* GaMn₂Ge in I4mm, (110) surface plane, film 7.7 angstroms in thickness: PBEsol (remark: doubtful) average DOS within approximately ±0.2 eV of the Fermi level 0.554 states/eV per atom, electron spin polarization in an energy window around E_F 19.82 %, maximum local spin moment 0.882 μ_B
* Ni₄PdMn in F4̄3m, neutral nitrogen interstitial (Nᵢ), 24-atom cell, chemical potentials of the pure elements: optB88-vdW (remark: doubtful: it includes the strain energy of another functional's geometry) defect formation enthalpy ΔH_f 0.90 eV
* VGaMn₃Se₈ in R3m, neutral selenium vacancy (Vac_Se) (next to 3 Mn), 26-atom cell, chemical potentials of the pure elements: PET-OMat-S (machine-learned potential) defect formation enthalpy ΔH_f 1.61 eV
* GaIrGe₂ in Cmcm, (010) surface plane, film 12.8 angstroms in thickness: r2SCAN work function Φ 4.69 eV